DFT results

V₈O in P4₂/mnm, no. 136 by Boltzmann equation in r²SCAN (remark: without scattering by electrons; metallic, and in good metals electrons carry most of the heat; the lattice part leaves out scattering by electrons, so may be too high) => r2SCAN Boltzmann-transport lattice thermal conductivity anisotropy (highest/lowest direction) at 300 K 1.97, r2SCAN BTE phonon thermal conductivity κph in the direction of poorest heat conduction at 300 K 29.22 W/mK, κl,avg at T = 300 K (r²SCAN) 38.68 W/mK
VS in P63/mmc by Boltzmann equation in r²SCAN (remark: without scattering by spins) => r2SCAN Boltzmann-transport lattice thermal conductivity anisotropy (highest/lowest direction) at 300 K 1.50, r2SCAN BTE phonon thermal conductivity κph in the direction of poorest heat conduction at 300 K 16.14 W/mK, κl,avg at T = 300 K (r²SCAN) 19.2 W/mK
WHgN₂ in P6₃/mmc, no. 194 by Boltzmann equation in r²SCAN (remark: without scattering by electrons; metallic, and in good metals electrons carry most of the heat; the lattice part leaves out scattering by electrons, so may be too high) => r2SCAN Boltzmann-transport lattice thermal conductivity anisotropy (highest/lowest direction) at 300 K 2.14, r2SCAN BTE phonon thermal conductivity κph in the direction of poorest heat conduction at 300 K 35.42 W/mK, mean κ_lat at T = 300 K obtained by solving the phonon Boltzmann equation with r2SCAN force constants 62.25 W/mK, isotropically averaged lattice contribution to the thermal conductivity for a crystallite size of 50 nm at 300 K (DFT, r2SCAN) 20.0 W/mK
FeSb4 in C2/m by Boltzmann equation in r²SCAN (remark: without scattering by electrons or spins; metallic, and in good metals electrons carry most of the heat; the lattice part leaves out scattering by electrons, so may be too high) => r2SCAN Boltzmann-transport lattice thermal conductivity anisotropy (highest/lowest direction) at 300 K 1.43, r2SCAN BTE phonon thermal conductivity κph in the direction of poorest heat conduction at 300 K 5.66 W/mK, κl,avg at T = 300 K (r²SCAN) 6.99 W/mK
FeLaTeO₆ in P-31c, no. 163 by Boltzmann equation in r²SCAN (remark: without scattering by spins) => r2SCAN Boltzmann-transport lattice thermal conductivity anisotropy (highest/lowest direction) at 300 K 1.18, r2SCAN BTE phonon thermal conductivity κph in the direction of poorest heat conduction at 300 K 4.90 W/mK, κl,avg at T = 300 K (r²SCAN) 5.5 W/mK
GdV2O4 in I41/amd by Boltzmann equation in r²SCAN (remark: without scattering by electrons or spins) => r2SCAN Boltzmann-transport lattice thermal conductivity anisotropy (highest/lowest direction) at 300 K 1.26, r2SCAN BTE phonon thermal conductivity κph in the direction of poorest heat conduction at 300 K 6.03 W/mK, mean κ_lat at T = 300 K obtained by solving the phonon Boltzmann equation with r2SCAN force constants 7.08 W/mK, isotropically averaged lattice contribution to the thermal conductivity for a crystallite size of 50 nm at 300 K (DFT, r2SCAN) 4.3 W/mK
Mg2CdTe3 in Cc by Boltzmann equation in r²SCAN => r2SCAN Boltzmann-transport lattice thermal conductivity anisotropy (highest/lowest direction) at 300 K 1.16, r2SCAN BTE phonon thermal conductivity κph in the direction of poorest heat conduction at 300 K 4.70 W/mK, average phonon broadening relative to mode frequency at 300 K from the BTE with the r2SCAN functional 1.10 %, κl,avg at T = 300 K (r²SCAN) 4.96 W/mK
Al₂SiTe in I-42d, no. 122 by Boltzmann equation in r²SCAN => r2SCAN Boltzmann-transport lattice thermal conductivity anisotropy (highest/lowest direction) at 300 K 1.10, r2SCAN BTE phonon thermal conductivity κph in the direction of poorest heat conduction at 300 K 14.77 W/mK, mean fractional phonon linewidth ⟨Γ/ω⟩ at T = 300 K from r²SCAN 0.7 %, mean κ_lat at T = 300 K obtained by solving the phonon Boltzmann equation with r2SCAN force constants 15.78 W/mK
Tm₂C₂Te in C2/c, no. 15 by Boltzmann equation in r²SCAN+rVV10 (remark: without scattering by electrons; metallic, and in good metals electrons carry most of the heat; the lattice part leaves out scattering by electrons, so may be too high) => r2SCAN Boltzmann-transport lattice thermal conductivity anisotropy (highest/lowest direction) at 300 K 1.47, r2SCAN BTE phonon thermal conductivity κph in the direction of poorest heat conduction at 300 K 2.15 W/mK, average lattice thermal conductivity at 300 K (r2SCAN+rVV10) 2.6 W/mK
CdAl4As4Se in R3m by Boltzmann equation in r²SCAN+rVV10 => r2SCAN Boltzmann-transport lattice thermal conductivity anisotropy (highest/lowest direction) at 300 K 3.92, r2SCAN BTE phonon thermal conductivity κph in the direction of poorest heat conduction at 300 K 5.32 W/mK, mean relative phonon linewidth at 300 K (dispersion-corrected r2SCAN) 0.7 %, mean κ_lat at T = 300 K obtained by solving the phonon Boltzmann equation with r2SCAN force constants 15.70 W/mK
SrAl4O7 in C2/c by Boltzmann equation in r²SCAN => r2SCAN Boltzmann-transport lattice thermal conductivity anisotropy (highest/lowest direction) at 300 K 1.57, r2SCAN BTE phonon thermal conductivity κph in the direction of poorest heat conduction at 300 K 6.99 W/mK, mean fractional phonon linewidth ⟨Γ/ω⟩ at T = 300 K from r²SCAN 1.1 %, mean κ_lat at T = 300 K obtained by solving the phonon Boltzmann equation with r2SCAN force constants 8.36 W/mK
AgZn2GaSe4 in I-42m by Boltzmann equation in r²SCAN => r2SCAN Boltzmann-transport lattice thermal conductivity anisotropy (highest/lowest direction) at 300 K 1.07, r2SCAN BTE phonon thermal conductivity κph in the direction of poorest heat conduction at 300 K 2.80 W/mK, mean fractional phonon linewidth ⟨Γ/ω⟩ at T = 300 K from r²SCAN 2.1 %, mean κ_lat at T = 300 K obtained by solving the phonon Boltzmann equation with r2SCAN force constants 2.93 W/mK
WLa₂N₃ in Immm, no. 71 by Boltzmann equation in r²SCAN (remark: without scattering by electrons; metallic, and in good metals electrons carry most of the heat; the lattice part leaves out scattering by electrons, so may be too high) => r2SCAN Boltzmann-transport lattice thermal conductivity anisotropy (highest/lowest direction) at 300 K 2.52, r2SCAN BTE phonon thermal conductivity κph in the direction of poorest heat conduction at 300 K 4.32 W/mK, κl,avg at T = 300 K (r²SCAN) 7.12 W/mK
zinc blende MgS by Boltzmann equation in r²SCAN+rVV10 => r2SCAN Boltzmann-transport lattice thermal conductivity anisotropy (highest/lowest direction) at 300 K 1.00, r2SCAN BTE phonon thermal conductivity κph in the direction of poorest heat conduction at 300 K 41.91 W/mK, mean relative phonon linewidth at 300 K (dispersion-corrected r2SCAN) 0.7 %, mean κ_lat at T = 300 K obtained by solving the phonon Boltzmann equation with r2SCAN force constants 41.91 W/mK
Zn₂MgTe₃ in Cc, no. 9 by Boltzmann equation in r²SCAN+rVV10 => r2SCAN Boltzmann-transport lattice thermal conductivity anisotropy (highest/lowest direction) at 300 K 1.12, r2SCAN BTE phonon thermal conductivity κph in the direction of poorest heat conduction at 300 K 11.03 W/mK, average phonon broadening relative to mode frequency at 300 K from the BTE with the r2SCAN functional 1.03 %, average lattice thermal conductivity at 300 K (r2SCAN+rVV10) 11.6 W/mK
AlZnSbTe in R3m, no. 160 by Boltzmann equation in r²SCAN => r2SCAN Boltzmann-transport lattice thermal conductivity anisotropy (highest/lowest direction) at 300 K 1.12, r2SCAN BTE phonon thermal conductivity κph in the direction of poorest heat conduction at 300 K 14.38 W/mK, mean fractional phonon linewidth ⟨Γ/ω⟩ at T = 300 K from r²SCAN 0.7 %, mean κ_lat at T = 300 K obtained by solving the phonon Boltzmann equation with r2SCAN force constants 15.53 W/mK
FeCaBaN₂ in C2/m, no. 12 by Boltzmann equation in r²SCAN (remark: without scattering by spins) => r2SCAN Boltzmann-transport lattice thermal conductivity anisotropy (highest/lowest direction) at 300 K 1.57, r2SCAN BTE phonon thermal conductivity κph in the direction of poorest heat conduction at 300 K 4.79 W/mK, mean κ_lat at T = 300 K obtained by solving the phonon Boltzmann equation with r2SCAN force constants 6.21 W/mK
MnCd₃Te₄ in Pmm2, no. 25 by Boltzmann equation in r²SCAN (remark: without scattering by spins) => r2SCAN Boltzmann-transport lattice thermal conductivity anisotropy (highest/lowest direction) at 300 K 1.13, r2SCAN BTE phonon thermal conductivity κph in the direction of poorest heat conduction at 300 K 4.56 W/mK, mean κ_lat at T = 300 K obtained by solving the phonon Boltzmann equation with r2SCAN force constants 4.80 W/mK, isotropically averaged lattice contribution to the thermal conductivity for a crystallite size of 50 nm at 300 K (DFT, r2SCAN) 1.6 W/mK
CuInSiS4 in I-4 by Boltzmann equation in r²SCAN+rVV10 => r2SCAN Boltzmann-transport lattice thermal conductivity anisotropy (highest/lowest direction) at 300 K 1.42, r2SCAN BTE phonon thermal conductivity κph in the direction of poorest heat conduction at 300 K 6.89 W/mK, mean relative phonon linewidth at 300 K (dispersion-corrected r2SCAN) 2.6 %, mean κ_lat at T = 300 K obtained by solving the phonon Boltzmann equation with r2SCAN force constants 7.85 W/mK
PtY₃O in Cmcm, no. 63 by Boltzmann equation in r²SCAN (remark: without scattering by electrons; metallic, and in good metals electrons carry most of the heat; the lattice part leaves out scattering by electrons, so may be too high) => r2SCAN Boltzmann-transport lattice thermal conductivity anisotropy (highest/lowest direction) at 300 K 1.77, r2SCAN BTE phonon thermal conductivity κph in the direction of poorest heat conduction at 300 K 0.96 W/mK, κl,avg at T = 300 K (r²SCAN) 1.4 W/mK
CrMg₂Lu₃S₈ in R-3m, no. 166 by Boltzmann equation in r²SCAN (remark: without scattering by spins) => r2SCAN Boltzmann-transport lattice thermal conductivity anisotropy (highest/lowest direction) at 300 K 1.17, r2SCAN BTE phonon thermal conductivity κph in the direction of poorest heat conduction at 300 K 7.67 W/mK, κl,avg at T = 300 K (r²SCAN) 8.6 W/mK
PdMgTe in F-43m, no. 216 by Boltzmann equation in r²SCAN+rVV10 (remark: without scattering by electrons; metallic, and in good metals electrons carry most of the heat; the lattice part leaves out scattering by electrons, so may be too high) => r2SCAN Boltzmann-transport lattice thermal conductivity anisotropy (highest/lowest direction) at 300 K 1.00, r2SCAN BTE phonon thermal conductivity κph in the direction of poorest heat conduction at 300 K 5.41 W/mK, average lattice thermal conductivity at 300 K (r2SCAN+rVV10) 5.41 W/mK
HfAsTe in Immm, no. 71 by Boltzmann equation in r²SCAN (remark: without scattering by electrons; metallic, and in good metals electrons carry most of the heat; the lattice part leaves out scattering by electrons, so may be too high) => r2SCAN Boltzmann-transport lattice thermal conductivity anisotropy (highest/lowest direction) at 300 K 1.43, r2SCAN BTE phonon thermal conductivity κph in the direction of poorest heat conduction at 300 K 9.72 W/mK, mean κ_lat at T = 300 K obtained by solving the phonon Boltzmann equation with r2SCAN force constants 12.31 W/mK
CuSi₂P₃ in Cc, no. 9 by Boltzmann equation in r²SCAN => r2SCAN Boltzmann-transport lattice thermal conductivity anisotropy (highest/lowest direction) at 300 K 1.17, r2SCAN BTE phonon thermal conductivity κph in the direction of poorest heat conduction at 300 K 22.62 W/mK, average phonon broadening relative to mode frequency at 300 K from the BTE with the r2SCAN functional 0.64 %, κl,avg at T = 300 K (r²SCAN) 24.58 W/mK
Ga₄GeBi₂Se in I-42m, no. 121 by Boltzmann equation in r²SCAN+rVV10 (remark: without scattering by electrons) => r2SCAN Boltzmann-transport lattice thermal conductivity anisotropy (highest/lowest direction) at 300 K 1.28, r2SCAN BTE phonon thermal conductivity κph in the direction of poorest heat conduction at 300 K 4.68 W/mK, mean κ_lat at T = 300 K obtained by solving the phonon Boltzmann equation with r2SCAN force constants 5.56 W/mK
Mg2TeS in R3m by Boltzmann equation in r²SCAN+rVV10 => r2SCAN Boltzmann-transport lattice thermal conductivity anisotropy (highest/lowest direction) at 300 K 1.54, r2SCAN BTE phonon thermal conductivity κph in the direction of poorest heat conduction at 300 K 8.34 W/mK, mean relative phonon linewidth at 300 K (dispersion-corrected r2SCAN) 0.9 %, mean κ_lat at T = 300 K obtained by solving the phonon Boltzmann equation with r2SCAN force constants 11.35 W/mK
AlCu₃Se₄ in I-42m, no. 121 by Boltzmann equation in r²SCAN (remark: without scattering by electrons; metallic, and in good metals electrons carry most of the heat; the lattice part leaves out scattering by electrons, so may be too high) => r2SCAN Boltzmann-transport lattice thermal conductivity anisotropy (highest/lowest direction) at 300 K 1.01, r2SCAN BTE phonon thermal conductivity κph in the direction of poorest heat conduction at 300 K 10.64 W/mK, mean κ_lat at T = 300 K obtained by solving the phonon Boltzmann equation with r2SCAN force constants 10.68 W/mK, isotropically averaged lattice contribution to the thermal conductivity for a crystallite size of 20 nm at 300 K (DFT, r2SCAN) 2.49 W/mK
NiTeO₄ in P2₁/c, no. 14 by Boltzmann equation in r²SCAN (remark: without scattering by spins) => r2SCAN Boltzmann-transport lattice thermal conductivity anisotropy (highest/lowest direction) at 300 K 1.62, r2SCAN BTE phonon thermal conductivity κph in the direction of poorest heat conduction at 300 K 15.61 W/mK, mean κ_lat at T = 300 K obtained by solving the phonon Boltzmann equation with r2SCAN force constants 19.04 W/mK
Al₆C₃N₂ in R-3m, no. 166 by Boltzmann equation in r²SCAN (remark: without scattering by electrons) => r2SCAN Boltzmann-transport lattice thermal conductivity anisotropy (highest/lowest direction) at 300 K 1.64, r2SCAN BTE phonon thermal conductivity κph in the direction of poorest heat conduction at 300 K 27.32 W/mK, mean κ_lat at T = 300 K obtained by solving the phonon Boltzmann equation with r2SCAN force constants 38.94 W/mK, isotropically averaged lattice contribution to the thermal conductivity for a crystallite size of 20 nm at 300 K (DFT, r2SCAN) 12.1 W/mK
ZnMg₁₄SrO₁₆ in I4/mmm, no. 139 by Boltzmann equation in r²SCAN => r2SCAN Boltzmann-transport lattice thermal conductivity anisotropy (highest/lowest direction) at 300 K 1.02, r2SCAN BTE phonon thermal conductivity κph in the direction of poorest heat conduction at 300 K 9.58 W/mK, average phonon broadening relative to mode frequency at 300 K from the BTE with the r2SCAN functional 1.52 %, mean κ_lat at T = 300 K obtained by solving the phonon Boltzmann equation with r2SCAN force constants 9.65 W/mK, isotropically averaged lattice contribution to the thermal conductivity for a crystallite size of 20 nm at 300 K (DFT, r2SCAN) 3.86 W/mK
IrY₂O₆ in P2₁/c, no. 14 by Boltzmann equation in r²SCAN (remark: without scattering by spins) => r2SCAN Boltzmann-transport lattice thermal conductivity anisotropy (highest/lowest direction) at 300 K 2.08, r2SCAN BTE phonon thermal conductivity κph in the direction of poorest heat conduction at 300 K 2.34 W/mK, κl,avg at T = 300 K (r²SCAN) 3.75 W/mK
GaGe₂Bi in I-42d, no. 122 by Boltzmann equation in r²SCAN+rVV10 (remark: without scattering by electrons; metallic, and in good metals electrons carry most of the heat; the lattice part leaves out scattering by electrons, so may be too high) => r2SCAN Boltzmann-transport lattice thermal conductivity anisotropy (highest/lowest direction) at 300 K 1.16, r2SCAN BTE phonon thermal conductivity κph in the direction of poorest heat conduction at 300 K 11.21 W/mK, average lattice thermal conductivity at 300 K (r2SCAN+rVV10) 12.4 W/mK